At the r2SCAN+rVV10 level, Ba1 Cu1 Gd1 Te3 in Cmcm, No. 63 shows a Curie Weiss temperature of -3.5 K.